DFT results

columbium carbide (NbC) (Fm-3m, #225), Be-on-Nb substitution (Be_Nb) by PBEsol on r²SCAN geometries (remark: not checked against measurements; the ideal crystal is unstable in this method) => dissolution energy of Be with elemental bulk Be and Nb as reference states 3.39 eV
Ni_i in amorphous Al2SiO5, charge -1, Fermi level at mid-gap, mean over cells' lowest sites by r2SCAN (remark: not checked against measurements; a learned potential made the glass) => dissolution energy relative to bulk Ni 3.53 eV, solution energy relative to a free nickel atom -1.06 eV
titanium trialuminide (TiAl3) (I4/mmm, #139), sulfur trapped by the titanium vacancy, S next to 3 Ti and 9 Al, one Al atom moved from its own site to a site of Ti, including the vacancy's formation, S taken from H2S with release of H2, removed Ti referred to the pure element by RPBE on rescaled r²SCAN geometries (remark: not checked against measurements) => solution energy without ZPE correction 2.33 eV, solution energy including r2SCAN zero-point energy 2.24 eV
hafnium diboride (HfB2) (P6/mmm, #191), interstitial Ir (Ir_i) by optB86b-vdW on r²SCAN geometries (remark: not checked against measurements; may not be converged with the cell's size; it pushes an atom of B off its site) => dissolution energy of Ir, referenced to bulk Ir 8.47 eV
AlSc (Pm-3m, #221), Si-on-Sc substitution (Si_Sc), rich limits set by the pure elements or spontaneous vacancies, ignoring other compounds by optB86b-vdW on r²SCAN geometries (remark: not checked against measurements; may not be converged with the cell's size) => dissolution energy of Si from bulk Si (Sc-rich) 1.40 eV, dissolution energy of Si from bulk Si (Al-rich) 0.45 eV
tantalum disilicide (TaSi2) (P6222, #180), Fe-on-Si substitution (Fe_Si) by RPBE on r²SCAN geometries (remark: not checked against measurements) => dissolution energy of Fe with elemental bulk Fe and Si as reference states 1.02 eV
dititanium nitride (Ti2N) (P42/mnm, #136), Cr-on-Ti substitution (Cr_Ti), rich limits set by the pure elements or spontaneous vacancies, ignoring other compounds by RPBE on r²SCAN geometries (remark: not checked against measurements) => dissolution energy of Cr from bulk Cr (Ti-rich) 1.50 eV, dissolution energy of Cr from bulk Cr (N-rich) -0.27 eV
W (Im-3m), K on W's site by r2SCAN (remark: not checked against measurements) => dissolution energy of K, referenced to bulk K 7.89 eV
VN (P-6m2), Li on V's site by optB86b-vdW on r²SCAN geometries (remark: not checked against measurements) => dissolution energy of Li with elemental bulk Li and V as reference states 3.00 eV
niobium disilicide (NbSi2) (P6222, #180), Cd-on-Si substitution (Cd_Si) by RPBE on r²SCAN geometries (remark: not checked against measurements) => dissolution energy of Cd with elemental bulk Cd and Si as reference states 2.22 eV
iridium monosilicide (IrSi) (Pnma, #62), Co-on-Ir substitution (Co_Ir), rich limits set by the pure elements or spontaneous vacancies, ignoring other compounds by PBEsol on r²SCAN geometries (remark: not checked against measurements) => dissolution energy of Co from bulk Co (Ir-rich) 0.32 eV, dissolution energy of Co from bulk Co (Si-rich) -1.13 eV
AlOs (Pm-3m, #221), Ti-on-Os substitution (Ti_Os) by PBEsol on r²SCAN geometries (remark: not checked against measurements) => dissolution energy of Ti with elemental bulk Ti and Os as reference states -0.21 eV